formula  symmetry  system  theory  remark  result
SiF adlayer on the Si-terminated Mo₃Si(110) surface  -  1.35 nm² cell  rev-vdW-DF2  -  work function (8.9 per nm²) 6.32 eV; mean Bader charge per adsorbate (8.9 per nm²) -0.03 e; work function (11.8 per nm²) 6.51 eV; mean Bader charge per adsorbate (11.8 per nm²) -0.01 e
an adlayer of SiH on Mo(111)  -  1.2 nm² cell  rev-vdW-DF2  -  work function (13.3 per nm²) 4.53 eV; mean Bader charge per adsorbate (13.3 per nm²) -0.16 e; work function (14.1 per nm²) 4.41 eV; mean Bader charge per adsorbate (14.1 per nm²) -0.15 e
one Fe atom on free-standing graphene with a divacancy whose 4 rim atoms are replaced by N  -  where it lands, in a periodic sheet of 70 atoms  r²SCAN+rVV10  -  work function (on the atom's side) 4.17 eV
pseudomorphic Ru/Ti(0001)  -  3 monolayers  r²SCAN+rVV10  the slab's magnetism may be an artefact  work function 4.69 eV; shortest distance from the first layer to substrate Ti 2.47 Å; magnitude of the top layer's Hirshfeld spin moment per atom 0.00 μB; top layer's d-band centre relative to the Fermi level -1.48 eV
initially bare Al(110), after adsorbing 2.2 S per nm²  -  0.90 nm² cell  rev-vdW-DF2//r²SCAN+rVV10  r2SCAN+rVV10 missed its lab check on level shifts  work function 4.40 eV; change in work function from the unmodified surface 0.14 eV
initially unpassivated copper (110) surface with sulfur adsorbed to an areal density of 11.2 atoms/nm²  -  0.72 nm² cell  r²SCAN+rVV10  a rebuilt layer, which a real surface needn't reach; this method missed its lab check on level shifts  work function 5.46 eV; change in work function from the unmodified surface 0.91 eV
one Mg atom on free-standing monolayer 1H-TaS2 with O in place of one S of the upper face  -  where it lands from above, in a periodic sheet of 48 atoms  rev-vdW-DF2  -  work function (on the atom's side) 5.23 eV
nickel monosilicide (NiSi)  #62  isolated 1.67 nm thick (001) slab, 24 atomic layers, both faces Si-terminated and cut 0.59 Å above the next Ni layer  r2SCAN  this method missed its lab check on elements' work functions  work function 4.53 eV
osmium (Os)  #194  free-standing [101̄0] nanowire (d = 0.87 nm), 20 atoms per repeat  r2SCAN  this method missed its lab check on elements' work functions; magnetic here, unlike the bulk, perhaps spuriously  work function 4.71 eV
adlayer of Cp on Sc/Si-terminated ScSi(010) (axes c < a < b)  -  1.6 nm² cell  rev-vdW-DF2  at best metastable in rev-vdW-DF2; a forced packing, past saturation  work function (6.9 per nm²) 3.80 eV; mean Bader charge per adsorbate (6.9 per nm²) -0.35 e
C₆H₆* adlayer on β-Mo₂N(001) (Mo/N termination)  -  1.62 nm² cell  rev-vdW-DF2  -  work function (2.5 per nm²) 3.72 eV; mean Bader charge per adsorbate (2.5 per nm²) -0.81 e
scandium trialuminide (Al₃Sc)  #221  isolated 3.07 nm thick (111) slab, 13 atomic layers  RPBE on rescaled r²SCAN geometries  this method missed its lab check on elements' work functions  work function 4.19 eV